Relaxed structures from a DFT study of interstitial Ge at the 90° Shockley partial in Ge (Fd-3m)

They can include metastable forms and reference structures, such as a clean host or a free molecule. Learned potentials proposed many of the starting structures, and made any amorphous part.

The defect in the dipole's cell (Ge577, charge +2), relaxed in r2SCAN:
577
Lattice="19.6666 -19.7399 -0.006 21.9507 19.7399 -0.0039 0 0 16.0607" pbc="T T T"
Ge 17.163 -13.575 0.034
Ge 24.099 -13.559 0.043
Ge 19.481 -12.751 0.035
Ge 26.368 -12.689 0.036
Ge 12.443 -10.304 0.028
Ge 19.446 -10.286 -0.005
Ge 14.779 -9.466 -0.005
Ge 10.132 -6.046 0.05
Ge 34.385 6.923 0.043
Ge 27.41 9.462 0.002
Ge 22.748 10.278 -0.003
Ge 29.749 10.293 0.032
Ge 15.843 12.693 0.042
Ge 22.72 12.743 0.036
Ge 18.1 13.592 0.031
Ge 25.031 13.565 0.045
Ge 21.935 -16.86 0.096
Ge 17.302 -16.04 0.058
Ge 7.801 -6.945 0.054
Ge 10.124 -3.523 0.073
Ge 33.175 -2.999 0.09
Ge 5.287 -2.87 0.112
Ge 39.661 -0.458 0.127
Ge 9.039 3.03 0.121
Ge 31.988 3.564 0.091
Ge 4.54 3.725 0.101
Ge 32.035 6.072 0.059
Ge 24.931 16.027 0.087
Ge 18.007 16.064 0.079
Ge 20.304 16.829 0.085
Ge 2.594 0.417 0.192
Ge 36.918 2.867 0.167
Ge 4.948 -0.41 0.265
Ge 32.592 -0.638 0.516
Ge 37.387 0.43 0.533
Ge 9.493 0.653 0.547
Ge 11.865 0.667 1.496
Ge 30.261 -0.672 1.599
Ge 16.441 -0.419 1.773
Ge 18.799 0.406 1.84
Ge 29.773 -10.218 1.947
Ge 32.085 -7.079 1.946
Ge 27.51 -6.199 1.936
Ge 27.557 -3.766 1.91
Ge 20.759 -3.706 1.918
Ge 13.728 -3.637 1.903
Ge 29.861 -3.055 1.903
Ge 16.127 -2.87 1.901
Ge 23.087 -2.866 1.916
Ge 23.329 -0.407 1.88
Ge 25.653 0.438 1.864
Ge 19.092 2.86 1.9
Ge 26.028 2.884 1.932
Ge 12.304 3.049 1.869
Ge 21.42 3.703 1.913
Ge 14.615 3.756 1.884
Ge 14.675 6.197 1.929
Ge 10.119 7.106 1.946
Ge 20.648 -13.571 2.049
Ge 15.983 -12.757 2.042
Ge 22.944 -12.741 2.043
Ge 15.959 -10.281 2.007
Ge 22.903 -10.283 2
Ge 18.287 -9.464 1.998
Ge 11.282 -9.432 2.039
Ge 25.194 -9.443 1.991
Ge 18.322 -6.996 1.959
Ge 25.211 -6.998 1.956
Ge 11.302 -6.921 2.043
Ge 20.65 -6.171 1.953
Ge 34.358 -6.228 2.037
Ge 13.658 -6.123 1.96
Ge 28.418 3.674 1.954
Ge 28.518 6.149 1.986
Ge 21.54 6.168 1.952
Ge 16.977 6.992 1.95
Ge 23.868 6.995 1.963
Ge 17.002 9.438 1.992
Ge 30.907 9.442 2.047
Ge 23.91 9.462 2
Ge 12.432 10.245 1.953
Ge 19.29 10.288 1.993
Ge 26.237 10.282 2.013
Ge 19.253 12.751 2.03
Ge 26.22 12.755 2.047
Ge 21.555 13.561 2.048
Ge 18.468 -16.868 2.088
Ge 20.763 -16.031 2.092
Ge 13.651 -13.578 2.072
Ge 6.594 -6.145 2.066
Ge 34.294 -3.788 2.098
Ge 6.519 -3.671 2.104
Ge 36.524 -2.87 2.109
Ge 8.836 -2.77 2.118
Ge 40.738 0.408 2.15
Ge 33.342 2.798 2.09
Ge 5.691 2.896 2.119
Ge 35.662 3.692 2.123
Ge 7.912 3.828 2.116
Ge 7.848 6.26 2.055
Ge 30.878 6.939 2.055
Ge 21.456 16.021 2.097
Ge 23.748 16.854 2.102
Ge 1.478 -0.422 2.192
Ge 6.068 0.445 2.289
Ge 36.145 -0.43 2.422
Ge 33.736 0.361 2.426
Ge 8.442 -0.326 2.483
Ge 12.928 -0.316 3.578
Ge 29.236 0.321 3.659
Ge 26.843 -0.417 3.799
Ge 15.323 0.422 3.757
Ge 28.625 -7.024 3.946
Ge 30.941 -6.318 3.946
Ge 30.94 -3.918 3.923
Ge 17.272 -3.704 3.918
Ge 24.205 -3.691 3.926
Ge 19.628 -2.881 3.922
Ge 26.52 -2.866 3.908
Ge 12.561 -2.766 3.902
Ge 19.897 -0.423 3.869
Ge 22.235 0.427 3.889
Ge 29.62 2.776 3.922
Ge 15.662 2.871 3.885
Ge 22.542 2.882 3.928
Ge 17.98 3.687 3.909
Ge 24.895 3.716 3.94
Ge 11.256 3.934 3.902
Ge 11.258 6.336 3.943
Ge 13.574 7.038 3.941
Ge 19.451 -10.278 4.011
Ge 26.333 -10.254 4.004
Ge 14.786 -9.456 4.012
Ge 21.763 -9.453 4.003
Ge 28.625 -9.442 3.959
Ge 14.818 -6.971 3.974
Ge 21.794 -6.989 3.966
Ge 17.169 -6.172 3.962
Ge 24.103 -6.152 3.959
Ge 18.09 6.148 3.952
Ge 25.017 6.182 3.975
Ge 20.397 6.99 3.96
Ge 27.365 6.992 3.992
Ge 13.576 9.459 3.963
Ge 20.436 9.455 3.996
Ge 27.409 9.471 4.023
Ge 15.868 10.268 3.997
Ge 22.749 10.277 4.01
Ge 15.835 12.706 4.042
Ge 22.723 12.74 4.047
Ge 18.108 13.565 4.048
Ge 21.939 -16.857 4.106
Ge 17.282 -16.03 4.087
Ge 17.174 -13.565 4.056
Ge 24.1 -13.558 4.057
Ge 19.487 -12.744 4.051
Ge 26.368 -12.689 4.05
Ge 12.444 -10.279 4.052
Ge 7.801 -6.939 4.072
Ge 10.134 -6.045 4.064
Ge 10.126 -3.523 4.087
Ge 33.16 -3.001 4.121
Ge 5.293 -2.868 4.123
Ge 36.919 2.875 4.125
Ge 9.038 3.03 4.137
Ge 32.066 3.528 4.081
Ge 4.544 3.726 4.115
Ge 32.06 6.053 4.062
Ge 34.392 6.961 4.068
Ge 29.748 10.3 4.052
Ge 25.034 13.565 4.058
Ge 18.01 16.022 4.101
Ge 24.938 16.027 4.099
Ge 20.284 16.859 4.105
Ge 39.625 -0.416 4.175
Ge 2.617 0.423 4.19
Ge 4.963 -0.408 4.27
Ge 37.267 0.424 4.351
Ge 32.689 -0.62 4.536
Ge 9.493 0.653 4.562
Ge 11.864 0.667 5.511
Ge 30.34 -0.646 5.574
Ge 16.434 -0.418 5.795
Ge 25.75 0.423 5.834
Ge 20.767 -3.701 5.933
Ge 27.585 -3.741 5.92
Ge 13.727 -3.634 5.921
Ge 29.898 -3.03 5.91
Ge 16.125 -2.869 5.919
Ge 23.097 -2.86 5.929
Ge 23.39 -0.404 5.875
Ge 18.788 0.408 5.868
Ge 19.085 2.862 5.919
Ge 26.061 2.875 5.931
Ge 12.304 3.049 5.885
Ge 28.463 3.647 5.936
Ge 21.412 3.706 5.932
Ge 14.614 3.757 5.902
Ge 14.673 6.199 5.948
Ge 15.963 -10.274 6.024
Ge 22.911 -10.273 6.016
Ge 29.772 -10.221 5.964
Ge 18.292 -9.458 6.014
Ge 25.203 -9.433 6.007
Ge 32.085 -7.085 5.963
Ge 18.327 -6.99 5.975
Ge 25.224 -6.985 5.971
Ge 20.656 -6.166 5.969
Ge 27.525 -6.181 5.95
Ge 13.659 -6.12 5.977
Ge 28.534 6.132 5.986
Ge 21.536 6.17 5.968
Ge 16.977 6.991 5.96
Ge 23.862 6.999 5.981
Ge 10.118 7.104 5.963
Ge 17.003 9.437 5.996
Ge 23.908 9.465 6.017
Ge 12.43 10.241 5.97
Ge 19.296 10.275 6.007
Ge 26.234 10.289 6.03
Ge 19.266 12.733 6.042
Ge 18.484 -16.85 6.1
Ge 20.777 -16.019 6.104
Ge 13.658 -13.578 6.079
Ge 20.659 -13.56 6.064
Ge 15.988 -12.748 6.059
Ge 22.953 -12.732 6.058
Ge 11.282 -9.419 6.06
Ge 11.301 -6.912 6.063
Ge 34.361 -6.245 6.051
Ge 6.591 -6.138 6.081
Ge 34.299 -3.811 6.107
Ge 6.519 -3.665 6.119
Ge 36.529 -2.893 6.114
Ge 8.837 -2.769 6.134
Ge 40.801 0.429 6.142
Ge 33.375 2.777 6.122
Ge 5.689 2.897 6.135
Ge 35.692 3.69 6.109
Ge 7.911 3.828 6.133
Ge 7.846 6.259 6.071
Ge 30.895 6.927 6.057
Ge 30.914 9.436 6.057
Ge 26.219 12.76 6.063
Ge 21.561 13.561 6.057
Ge 21.461 16.022 6.096
Ge 23.753 16.852 6.11
Ge 1.515 -0.419 6.184
Ge 36.152 -0.446 6.314
Ge 6.068 0.445 6.304
Ge 8.442 -0.326 6.498
Ge 33.772 0.331 6.477
Ge 12.921 -0.316 7.596
Ge 29.299 0.332 7.67
Ge 26.895 -0.41 7.811
Ge 15.314 0.422 7.775
Ge 30.956 -3.909 7.938
Ge 17.278 -3.701 7.934
Ge 24.22 -3.681 7.938
Ge 19.636 -2.878 7.937
Ge 26.538 -2.856 7.92
Ge 12.558 -2.766 7.919
Ge 19.925 -0.421 7.877
Ge 22.278 0.424 7.889
Ge 29.643 2.787 7.934
Ge 15.66 2.869 7.902
Ge 22.552 2.883 7.934
Ge 17.976 3.692 7.927
Ge 24.906 3.708 7.936
Ge 11.256 3.934 7.918
Ge 19.459 -10.27 8.027
Ge 26.336 -10.249 8.02
Ge 14.789 -9.451 8.028
Ge 21.77 -9.445 8.018
Ge 28.627 -9.436 7.974
Ge 14.82 -6.967 7.99
Ge 21.803 -6.982 7.981
Ge 28.631 -7.016 7.962
Ge 30.947 -6.31 7.961
Ge 17.172 -6.169 7.978
Ge 24.113 -6.143 7.974
Ge 18.087 6.153 7.968
Ge 25.021 6.176 7.981
Ge 11.257 6.337 7.96
Ge 13.571 7.044 7.96
Ge 20.397 6.986 7.977
Ge 27.37 6.983 7.991
Ge 20.439 9.446 8.011
Ge 13.573 9.467 7.985
Ge 27.41 9.466 8.03
Ge 15.875 10.25 8.007
Ge 22.748 10.278 8.026
Ge 15.852 12.68 8.044
Ge 21.937 -16.854 8.123
Ge 17.3 -16.013 8.103
Ge 17.186 -13.552 8.07
Ge 24.101 -13.555 8.074
Ge 19.497 -12.734 8.065
Ge 26.37 -12.685 8.067
Ge 12.449 -10.279 8.065
Ge 7.799 -6.936 8.082
Ge 10.132 -6.043 8.083
Ge 10.123 -3.521 8.106
Ge 33.19 -3.029 8.141
Ge 5.292 -2.868 8.139
Ge 39.714 -0.417 8.144
Ge 37.404 0.448 8.146
Ge 36.945 2.887 8.109
Ge 32.089 3.536 8.09
Ge 4.543 3.729 8.132
Ge 32.069 6.059 8.075
Ge 34.402 6.96 8.078
Ge 29.746 10.305 8.056
Ge 22.724 12.742 8.061
Ge 18.122 13.549 8.053
Ge 25.034 13.566 8.074
Ge 18.03 16.002 8.097
Ge 24.937 16.029 8.113
Ge 20.3 16.851 8.104
Ge 2.617 0.425 8.204
Ge 9.038 3.031 8.152
Ge 4.962 -0.406 8.286
Ge 32.763 -0.648 8.577
Ge 9.487 0.654 8.58
Ge 11.858 0.666 9.528
Ge 30.406 -0.629 9.6
Ge 16.438 -0.418 9.805
Ge 25.784 0.423 9.849
Ge 20.777 -3.698 9.948
Ge 27.595 -3.73 9.935
Ge 13.726 -3.635 9.936
Ge 29.905 -3.001 9.914
Ge 16.126 -2.869 9.933
Ge 23.111 -2.856 9.944
Ge 23.414 -0.402 9.891
Ge 18.796 0.409 9.871
Ge 19.091 2.863 9.931
Ge 26.057 2.878 9.937
Ge 12.302 3.048 9.901
Ge 21.42 3.706 9.944
Ge 28.444 3.658 9.929
Ge 14.613 3.754 9.916
Ge 15.967 -10.27 10.04
Ge 22.913 -10.271 10.032
Ge 29.774 -10.214 9.981
Ge 18.296 -9.455 10.029
Ge 25.206 -9.427 10.023
Ge 32.085 -7.055 9.991
Ge 18.331 -6.988 9.99
Ge 25.231 -6.978 9.987
Ge 20.66 -6.163 9.984
Ge 27.533 -6.171 9.966
Ge 13.659 -6.121 9.993
Ge 28.529 6.139 9.993
Ge 14.673 6.195 9.961
Ge 21.539 6.17 9.984
Ge 16.975 6.992 9.979
Ge 23.867 6.995 9.992
Ge 30.881 6.954 10.05
Ge 10.119 7.11 9.979
Ge 17.002 9.438 10.017
Ge 23.909 9.461 10.03
Ge 12.427 10.262 9.993
Ge 19.298 10.265 10.02
Ge 26.236 10.282 10.043
Ge 18.479 -16.853 10.121
Ge 20.773 -16.02 10.124
Ge 13.673 -13.579 10.088
Ge 20.657 -13.56 10.081
Ge 15.996 -12.742 10.073
Ge 22.952 -12.73 10.075
Ge 11.284 -9.427 10.076
Ge 11.302 -6.917 10.079
Ge 34.385 -6.278 10.051
Ge 6.591 -6.143 10.097
Ge 34.35 -3.861 10.101
Ge 6.516 -3.669 10.136
Ge 36.562 -2.891 10.09
Ge 36.349 -0.412 10.103
Ge 33.396 2.793 10.127
Ge 5.691 2.898 10.15
Ge 35.711 3.69 10.11
Ge 7.912 3.83 10.148
Ge 7.848 6.263 10.087
Ge 30.907 9.452 10.061
Ge 19.27 12.717 10.051
Ge 26.219 12.756 10.078
Ge 21.56 13.558 10.071
Ge 21.462 16.018 10.107
Ge 23.752 16.853 10.125
Ge 8.833 -2.769 10.151
Ge 1.515 -0.418 10.202
Ge 40.802 0.426 10.161
Ge 6.06 0.445 10.324
Ge 34.024 0.378 10.345
Ge 8.436 -0.326 10.517
Ge 12.923 -0.315 11.61
Ge 29.353 0.35 11.702
Ge 26.93 -0.416 11.832
Ge 15.319 0.422 11.787
Ge 17.276 -3.704 11.947
Ge 19.633 -2.88 11.947
Ge 26.552 -2.857 11.944
Ge 12.558 -2.766 11.934
Ge 19.918 -0.422 11.884
Ge 22.268 0.424 11.89
Ge 29.607 2.812 11.927
Ge 15.663 2.87 11.916
Ge 22.555 2.881 11.949
Ge 17.98 3.692 11.94
Ge 11.255 3.933 11.933
Ge 19.454 -10.277 12.043
Ge 26.343 -10.238 12.035
Ge 14.784 -9.459 12.043
Ge 21.767 -9.448 12.035
Ge 28.635 -9.417 11.99
Ge 14.818 -6.973 12.005
Ge 21.802 -6.984 11.997
Ge 28.646 -6.989 11.981
Ge 17.169 -6.174 11.992
Ge 30.954 -6.233 11.988
Ge 24.114 -6.143 11.99
Ge 30.954 -3.803 11.97
Ge 24.227 -3.681 11.956
Ge 32.01 3.595 12.037
Ge 24.911 3.707 11.952
Ge 18.089 6.153 11.984
Ge 25.022 6.175 11.997
Ge 11.257 6.335 11.973
Ge 13.572 7.038 11.971
Ge 20.398 6.991 11.995
Ge 27.372 6.979 12.009
Ge 13.575 9.458 11.992
Ge 20.436 9.454 12.034
Ge 27.41 9.462 12.047
Ge 15.872 10.256 12.03
Ge 22.748 10.276 12.041
Ge 21.942 -16.855 12.137
Ge 17.28 -16.025 12.122
Ge 17.174 -13.564 12.088
Ge 24.104 -13.552 12.089
Ge 19.488 -12.742 12.084
Ge 26.373 -12.678 12.082
Ge 12.449 -10.295 12.083
Ge 7.799 -6.942 12.1
Ge 10.131 -6.044 12.098
Ge 10.122 -3.522 12.12
Ge 33.238 -3.069 12.11
Ge 37.43 0.419 12.08
Ge 36.929 2.84 12.117
Ge 4.546 3.731 12.147
Ge 32.048 6.093 12.054
Ge 34.396 6.934 12.089
Ge 29.747 10.297 12.076
Ge 15.844 12.688 12.078
Ge 22.721 12.739 12.077
Ge 18.123 13.532 12.057
Ge 25.032 13.565 12.09
Ge 18.031 15.974 12.086
Ge 24.933 16.028 12.13
Ge 20.298 16.834 12.121
Ge 5.288 -2.869 12.156
Ge 39.723 -0.439 12.166
Ge 2.603 0.422 12.23
Ge 9.037 3.03 12.168
Ge 4.952 -0.408 12.307
Ge 33.726 -0.731 12.493
Ge 9.487 0.652 12.596
Ge 11.86 0.667 13.543
Ge 35.91 -0.635 13.612
Ge 16.44 -0.419 13.818
Ge 25.75 0.419 13.847
Ge 13.727 -3.636 13.95
Ge 16.126 -2.869 13.946
Ge 30.139 -0.475 13.854
Ge 23.388 -0.409 13.889
Ge 18.797 0.408 13.884
Ge 19.092 2.862 13.945
Ge 12.304 3.048 13.915
Ge 14.615 3.755 13.931
Ge 22.915 -10.27 14.046
Ge 29.769 -10.223 13.993
Ge 18.272 -9.484 14.043
Ge 25.208 -9.422 14.038
Ge 32.075 -7.083 13.988
Ge 18.316 -7.008 14.004
Ge 25.234 -6.972 14.004
Ge 20.647 -6.177 13.997
Ge 27.536 -6.153 13.986
Ge 13.657 -6.122 14.007
Ge 20.764 -3.709 13.959
Ge 27.619 -3.706 13.967
Ge 23.096 -2.865 13.954
Ge 29.93 -2.935 13.99
Ge 26.055 2.872 13.958
Ge 28.45 3.647 13.966
Ge 21.421 3.704 13.957
Ge 28.531 6.131 14.015
Ge 14.675 6.196 13.975
Ge 21.54 6.169 13.999
Ge 16.977 6.994 13.996
Ge 23.868 6.995 14.008
Ge 10.116 7.103 13.992
Ge 17.002 9.441 14.037
Ge 23.909 9.463 14.047
Ge 12.423 10.242 13.994
Ge 19.292 10.285 14.045
Ge 18.487 -16.857 14.12
Ge 20.779 -16.022 14.137
Ge 20.657 -13.562 14.096
Ge 15.941 -12.808 14.086
Ge 22.953 -12.73 14.09
Ge 15.937 -10.315 14.054
Ge 11.281 -9.43 14.088
Ge 11.301 -6.92 14.092
Ge 34.358 -6.283 14.096
Ge 6.59 -6.144 14.113
Ge 34.313 -3.864 14.14
Ge 36.551 -2.951 14.078
Ge 33.086 2.752 14.109
Ge 35.574 3.476 14.121
Ge 35.556 6.034 14.102
Ge 7.845 6.258 14.101
Ge 30.889 6.928 14.079
Ge 30.909 9.434 14.084
Ge 26.236 10.282 14.058
Ge 19.256 12.746 14.084
Ge 26.217 12.755 14.094
Ge 21.558 13.555 14.089
Ge 21.459 16.011 14.125
Ge 23.746 16.851 14.144
Ge 6.515 -3.669 14.152
Ge 8.833 -2.769 14.166
Ge 1.492 -0.421 14.233
Ge 40.766 0.421 14.189
Ge 5.688 2.895 14.166
Ge 7.91 3.826 14.163
Ge 32.423 0.335 14.272
Ge 6.057 0.443 14.341
Ge 8.435 -0.327 14.533
Ge 35.233 0.708 15.511
Ge 12.926 -0.316 15.623
Ge 15.322 0.421 15.801
Ge 29.028 0.364 15.849
Ge 12.559 -2.766 15.948
Ge 19.916 -0.425 15.897
Ge 26.713 -0.418 15.914
Ge 22.266 0.422 15.906
Ge 15.664 2.869 15.93
Ge 11.257 3.935 15.947
Ge 26.333 -10.252 16.049
Ge 21.759 -9.457 16.047
Ge 28.625 -9.44 16.003
Ge 14.816 -6.977 16.017
Ge 21.789 -6.994 16.01
Ge 28.625 -7.02 15.992
Ge 30.94 -6.316 15.989
Ge 17.167 -6.176 16.005
Ge 24.097 -6.156 16.004
Ge 30.953 -3.912 15.986
Ge 17.274 -3.706 15.96
Ge 24.195 -3.698 15.971
Ge 19.632 -2.883 15.962
Ge 26.505 -2.874 15.962
Ge 29.548 2.795 16.012
Ge 22.552 2.879 15.964
Ge 17.981 3.69 15.955
Ge 24.907 3.707 15.97
Ge 18.09 6.152 15.999
Ge 25.023 6.175 16.012
Ge 11.259 6.337 15.987
Ge 13.574 7.043 15.985
Ge 20.398 6.99 16.008
Ge 27.372 6.98 16.027
Ge 13.575 9.465 16.005
Ge 20.436 9.455 16.047
Ge 15.873 10.259 16.051
